Calculated properties

With r2SCAN meta-GGA, we obtain for CuTaSe$_2$ (10$\bar{1}$0) (P6$_3$mc) a work function of 4.9 eV.

Calculations on emplectite BiCuS$_2$ with r²SCAN+rVV10 yield a calculated band gap of 0.7 eV. In the lab, it shows a band gap of 1.65 eV (approximate value).